| Formula | Symmetry | Case | Theory | Remark | Result |
|---|---|---|---|---|---|
| ordered Mg0.5Zn0.5Te | P3m1, No. 156 | +0.8% biaxial strain in the (0001) plane | DFT (PBEsol) | doubtful | static k value 9.9 |
| Zn6SeTe5 | P3m1, No. 156 | -2% uniaxial strain along [1-100] | vdW-DF-cx | - | directionally averaged hole effective mass (harmonic mean) 0.252 m₀; strain energy 2.071 meV per atom; uniaxial stress (tension positive) -1.145 GPa |
| delafossite AgTaN2 | R-3m | +2% biaxial strain in the (0001) plane, other dimensions held | r2SCAN meta-GGA | - | electron effective mass 0.40 m₀ |
| TiMoN2 | Cc, No. 9 | +0.75% biaxial strain in the (100) plane | DFT (PBEsol) | - | mean atomic volume 9.7 A^3/atom |